Within r²SCAN, Ag₂TiI₆O₁₈ (R3̄, No. 148) (at 300 K) is found to have a phonon frequency at 50% of cumulative κ_lat (grain size 100 nm) of 46 cm^-1 and a phonon frequency at 90% of cumulative κ_lat (grain size 100 nm) of 342 cm^-1. Li2PdP2O7 (Imma) (at 600 K) was studied in r²SCAN, where its phonon frequency at 50% of cumulative κ_lat (grain size 100 nm) equals 62 cm^-1 and its phonon frequency at 90% of cumulative κ_lat (grain size 100 nm) equals 284 cm^-1. Within r²SCAN, KGd₂CuS₄ (Cmcm, No. 63) (at 600 K) is found to have a phonon frequency at 50% of cumulative κ_lat (grain size 100 nm) of 51 cm^-1 and a phonon frequency at 90% of cumulative κ_lat (grain size 100 nm) of 99 cm^-1. glaucochroite (CaMnSiO₄) (at 300 K) was studied in r²SCAN+U, where its phonon frequency at 50% of cumulative κ_lat (grain size 100 nm) equals 83 cm^-1 and its phonon frequency at 90% of cumulative κ_lat (grain size 100 nm) equals 248 cm^-1.